First-principles data

A (10-10) slab of ScO (scandium(II) oxide) (space group R-3m, No. 166) (9.5-Å-thick slab) was studied in r2SCAN+D3(BJ), where its surface energy equals 1.51 J/m². Hg substituting for In in Ca5In2 (space group C2/c) (1 in 8) was studied in DFT-PBEsol, where its substitution energy equals 0.06 eV. Within mBEEF, a lead-on-indium substitution (PbIn) in CaAuIn (space group Pnma, No. 62) (dopant: Pb, 25%) is found to have a density of states within about 0.4 eV of the Fermi level of 0.430 states/eV per atom. Within DFT-PBEsol, NbNi<sub>2</sub>Zn<sub>3</sub> (space group P4/mmm, No. 123) is found to have a lowest optical phonon at the zone centre (negative if imaginary) of 119.4 cm⁻¹. Within AM05, an indium-on-magnesium substitution (InMg) (site 2 of 3) in Mg<sub>7</sub>Sb (space group P-6m2, No. 187) (1 of 42 replaced) (remark: doubtful) is found to have a substitution energy of -0.26 eV. Fe4Co8In3Ga (space group Pm-3m) was studied in DFT (LDA), where its density of states within about 0.4 eV of the Fermi level equals 0.839 states/eV per atom, its spin polarisation near the Fermi level equals -42.76 % and its largest spin moment on one atom equals 2.814 μB. Within hybrid DFT (HSE06), the TiRuO<sub>3</sub>(0 0 1) surface (space group P2<sub>1</sub>/m, No. 11) (13.4-Å-thick slab) is found to have a mean distance to the nearest neighbour of 1.965 Å, a distance between the film's outermost nuclei of 13.22 Å and a shortest distance between two atoms of 1.834 Å. The (11-20) surface of SrCoAsO6 (space group P312) (9.7 Å film) was studied in DFT (r2SCAN), where its largest spin moment on one atom equals 1.239 μB.